Calculated properties

[r²SCAN] elemental silicon-I, complex formed by C at a substitutional site and interstitial F (C_Si–F_i), charge +1, C1 but nearly Cs symmetry, local vibrational mode: the 4th highest of 4: share of the mode's kinetic energy (on the defect's C) = 0.74, share of the mode's kinetic energy (on a Si 2.04 Å from the defect's C, the higher in share of 2 such) = 0.06, share of the mode's kinetic energy (on a Si 2.04 Å from the defect's C, the lower in share of 2 such) = 0.06, share of the mode's kinetic energy (on a Si 1.73 Å from the defect's F) = 0.05, share of the mode's kinetic energy (on a Si 2.00 Å from the defect's C) = 0.03, angle of the motion from a ⟨110⟩ direction (for the defect's C) = 1 degrees
[r²SCAN] 4H-carborundum, complex formed by C on the Si site and interstitial O (C_Si–O_i), 4H polytype, charge 0, C1 symmetry, local vibrational mode: the 2nd highest of 6 (remark: may lie within the host's longitudinal optical band): share of the mode's kinetic energy (on the defect's C) = 0.50, share of the mode's kinetic energy (on a C 1.41 Å from the defect's O) = 0.24, share of the mode's kinetic energy (on a C 1.64 Å from the defect's C) = 0.11, share of the mode's kinetic energy (on a C 1.69 Å from the defect's C) = 0.03, share of the mode's kinetic energy (on a C 1.70 Å from the defect's C) = 0.03, angle of the motion from the c axis (for the defect's C) = 74 degrees
[r²SCAN] beta-trisilicon tetranitride, complex formed by Hf incorporated on the Si sublattice and Si on the N site (Hf_Si–Si_N), charge +4, Cs symmetry, local vibrational mode: the 4th highest of 4 found about its light atoms, mostly of atoms other than the defect's Si, in a phonon gap (remark: further local modes may be missing; may lie within the host's longitudinal optical band): share of the mode's kinetic energy (on an N 1.87 Å from the defect's Si) = 0.53, share of the mode's kinetic energy (on an N 1.75 Å from the defect's Si, the higher in share of 2 such) = 0.05, share of the mode's kinetic energy (on an N 1.66 Å from the defect's Si) = 0.04, share of the mode's kinetic energy (on a Si 2.49 Å from the defect's Si) = 0.04, share of the mode's kinetic energy (on an N 1.75 Å from the defect's Si, the lower in share of 2 such) = 0.03, share of the mode's kinetic energy (on a nearby N) = 0.03
[r²SCAN] α-quartz SiO2 [P3221], Al on Si's site next to interstitial Cu, charge 0, C1 symmetry, local vibrational mode: the only one, mostly of atoms other than the defect's Al, in a phonon gap: share of the mode's kinetic energy (on an O 1.78 Å from the defect's Al) = 0.47, share of the mode's kinetic energy (on a nearby Si, the higher in share of 2 such) = 0.20, share of the mode's kinetic energy (on an O 1.77 Å from the defect's Al) = 0.14, share of the mode's kinetic energy (on a nearby Si, the lower in share of 2 such) = 0.07